Crystal	Space group	Method	Electronic density of states near the Fermi level (within about 0.2 eV) [states/eV per atom]	G_H [GPa]	Young's modulus (Voigt–Reuss–Hill average) [GPa]	Elastic stiffness coefficient c11 [GPa]	Elastic stiffness coefficient c12 [GPa]	Elastic stiffness coefficient c13 [GPa]
RhCoPd2As2	P-4m2	PBEsol	0.170	43.12	120.0	240.2	146.3	142.9